PBE0-D3(BJ) run on the gas-phase reaction BH2Br → BH + HBr (remark: not checked against measurements; the saddle lies below the separated products) finished: one-step enthalpy of the transition state relative to the reactants at 298 K = 430.5 kJ/mol, one-step activation entropy at 298 K and 1 bar = 28 J/(mol K)
r2SCAN+rVV10 run on 4-atom Mo cluster on the bare, p(2×2)-reconstructed Si(100) surface with buckled dimers, lowest form found, unreacted with the surface (remark: this method missed its lab check; an atom lies within the surface; a much lower form may have been missed; rests on an intact structure that is metastable against reacting with the surface) finished: Eb = [n E_adatom/slab − E_cluster/slab − (n − 1) E_slab]/n = 0.64 eV, formation energy per atom with respect to bulk metal = 1.25 eV, Eb/n relative to isolated gas-phase atoms (positive = bound) = 4.73 eV, reaction energy for dissociation into adsorbed fragments of 2 and 2 atoms = 0.70 eV
DD-r2SCAN run on monoclinic HfO2 in P21/c, Si at the Hf position, net spin 0 μB at charge 0 and 1 μB at charge -1, in a metastable form at charge 0 finished: generalized coordinate change ΔQ, charge states 0/-1 = 6.62 amu^½ Å, largest atomic displacement between the 0 and -1 charge states = 0.73 Å
HSE06 on r2SCAN geometries run on amorphous InGaZnO4 (cooled at 3 K/ps), O atom (bonded to 1 In and 2 Ga; 3.06 Å from the defect) at an O vacancy (charge +2; the missing O was bonded to 3 In and 1 Zn; nearest metals In at 2.2 Å, In at 2.3 Å, In at 2.6 Å, Zn at 2.7 Å and Ga at 3.1 Å) (remark: such values missed their lab check; a learned potential made the glass) finished: nuclear quadrupole coupling constant C_Q of ¹⁷O = 6.03 MHz
r2SCAN+rVV10 run on wurtzite AlN co-doped with Zn (8.33% of cation sites) and Si (8.33% of cation sites), (0001) film at 0% biaxial strain, one quasi-random Al40Zn4Si4N48 cell (remark: not checked against measurements) finished: open-circuit LA velocity along c, vL^D = 10.68 km/s
RPBE run on trigonal SiO2 in P3121, α-quartz structure, in shear on (01-11) along [-12-1-3], other stresses relaxed (remark: the indices depend on the axes' setting, which may be turned 180° about c from the usual one; past the peak, where the crystal may have given way) finished: shear stress (true) at 34.1% applied shear strain = 12.7 GPa
PBE0-D3(BJ)/SMD//B3LYP-D4 with no outer waters run on the aqueous conversion of [Zr(C2O4)(OH)2(H2O)3] (pentagonal bipyramidal, singlet, ligand bound by 2 carboxyl O) to [Zr(C2O4)(OH)2(H2O)2] (octahedral, singlet, ligand bound by 2 carboxyl O), balanced by liquid water; ligand, in any protonation state: oxalate (remark: not checked against measurements) finished: standard free energy change ΔG° at 25 °C = -3.6 kJ/mol
r2SCAN + T-matrix and Boltzmann transport run on zinc-blende InP in F-43m, Ca on In's site, charge -1, no free-carrier scattering, 1e20 defects/cm³ (remark: this method missed its lab check on dopants that give free carriers; the defect's scattering is probably a little low) finished: lattice thermal conductivity at 300 K with defect scattering from force-constant changes only = 23.6 W/(m·K)
r²SCAN run on the coincidence interface of NiAl(110) with Si-terminated 3C-SiC(111), matched at 10:14 surface cells, rotated by 10.9°, SiC strained by 1.4% and -0.6% (remark: this method missed its lab check; an idealized interface; its electronic or magnetic state is unsure) finished: work of adhesion (W_adh) = 3.04 J/m², work of separation with each face keeping its interfacial atoms = 3.04 J/m²
ωB97X-D3(BJ) run on gaseous Rh(acac)(chd), name: (acetylacetonato)(1,3-cyclohexadiene)rhodium finished: Rh(center)–O(ligand) distance = 2.049 Å, shortest distance from the central rhodium atom to a ligand carbon atom = 2.066 Å, max. central atom-ligand distance d(Rh-C) = 2.109 Å, ∠O–Rh–O = 90 °, O-Rh-chd angle = 135 degrees
harmonic transition-state theory on rev-vdW-DF2 run on the reaction cyclo[C(CC)CHCHCHCH]* → CHCHCHCHCCC* on Mo(110) (remark: this method missed its lab check on barriers) finished: log10(kf/s⁻¹) at 200 °C = 4.0, log10(kf/s⁻¹) at 300 °C = 5.6, log10(kf/s⁻¹) at 400 °C = 6.8, log10 kr (s⁻¹) for the reverse reaction at 300 °C = 3.8
RPBE//rev-vdW-DF2 run on elementary step NO* → N* + O* on the Ni-terminated (100) surface of δ-phase Ni2Si in the b < a < c axis setting finished: transition-state energy relative to the adsorbed reactant = 1.37 eV